DFT results

Rb2CdF4 (I4/mmm), +0.8% biaxial strain in the (001) plane
functional: DFT-PBEsol
E_strain: 0.575 meV per atom
mean in-plane stress (negative in compression): 0.589 GPa

Sr2Sc2O5 (C2/m, No. 12)
functional: r²SCAN+D3(BJ)
hole effective mass (harmonic mean over directions): 1.458 m_e

LaPbSbO6 (P312)
functional: MACE-MPA-0+D3(BJ) (machine-learned potential)
shear modulus (VRH average): 44.27 GPa
Hill-averaged Young's modulus: 117.6 GPa
C11: 209.7 GPa
C12: 114.7 GPa
C13: 77.85 GPa
C33: 123.8 GPa

B2 RhAl (Pm-3m), -2% biaxial strain in the (110) plane
functional: DFT-PBEsol
remark: without LO-TO splitting
highest-frequency Γ mode without LO–TO splitting: 332 cm^-1

cubic MgO2, +1.5% uniaxial strain along [001]
functional: AM05
E_strain: 1.239 meV per atom
stress along the uniaxial loading direction (positive for tension): 3.095 GPa

CdScAsS (R3m, No. 160)
functional: DFT-PBEsol
bulk modulus: 57 GPa

chalcopyrite CuBS2, +0.75% biaxial strain in the (100) plane
functional: DFT-PBEsol
remark: without LO-TO splitting
highest-frequency Γ mode without LO–TO splitting: 652 cm^-1

Fe2CoMn2Ni (P4mm, No. 99), on the lattice of Fe2CoPt2Ni
functional: DFT-HSE06
near-Fermi-level density of states (DOS, window half-width ≈ 0.2 eV): 0.423 states/eV per atom
spin polarization ratio near the Fermi energy: -43.30 %
largest atomic spin magnetic moment: 4.019 μB